First-principles data

## CuGeSiP3 in Cm, holes
r2SCAN+SOC results
remark: The undoped crystal's own electrons and holes change the coefficient by 10 μV/K or more up to 10²⁰ per cm³ at 300 K, up to 10²⁰ at 600 K and up to 10²⁰ at 900 K, and the second set's often at heavier doping and lower temperature too. Those values, of which some even have their sign reversed, hang on the overlap, and on giving electrons and holes the same relaxation time. r2SCAN can close a real gap. HSE06 gives these bands a gap of 0.37 eV
300 K Seebeck coefficient when doped to 1e+18 carriers per cubic centimeter: -12 μV K⁻¹
300 K Seebeck coefficient when doped to 1e+19 carriers per cubic centimeter: 0 μV K⁻¹
300 K Seebeck coefficient when doped to 1e+20 carriers per cubic centimeter: 76 μV K⁻¹
300 K Seebeck coefficient when doped to 1e+21 carriers per cubic centimeter: 18 μV K⁻¹

## TbBa2SbO6 in Fm-3m, holes
HSE06 results
300 K Seebeck coefficient when doped to 1e+18 carriers per cubic centimeter: 746 μV K⁻¹
300 K Seebeck coefficient when doped to 1e+19 carriers per cubic centimeter: 548 μV K⁻¹
300 K Seebeck coefficient when doped to 1e+20 carriers per cubic centimeter: 351 μV K⁻¹
300 K Seebeck coefficient when doped to 1e+21 carriers per cubic centimeter: 164 μV K⁻¹

## CaH2P2O7 in C2/c, holes
HSE06+SOC results
remark: The holes are so heavy that they may hop rather than move in bands, which the calculation assumes
300 K Seebeck coefficient when doped to 1e+18 carriers per cubic centimeter: 759 μV K⁻¹
300 K Seebeck coefficient when doped to 1e+19 carriers per cubic centimeter: 561 μV K⁻¹
300 K Seebeck coefficient when doped to 1e+20 carriers per cubic centimeter: 363 μV K⁻¹
300 K Seebeck coefficient when doped to 1e+21 carriers per cubic centimeter: 168 μV K⁻¹

## BiSO3F in P21/m, holes
r2SCAN+SOC results
300 K Seebeck coefficient when doped to 1e+18 carriers per cubic centimeter: 677 μV K⁻¹
300 K Seebeck coefficient when doped to 1e+19 carriers per cubic centimeter: 479 μV K⁻¹
300 K Seebeck coefficient when doped to 1e+20 carriers per cubic centimeter: 282 μV K⁻¹
300 K Seebeck coefficient when doped to 1e+21 carriers per cubic centimeter: 100 μV K⁻¹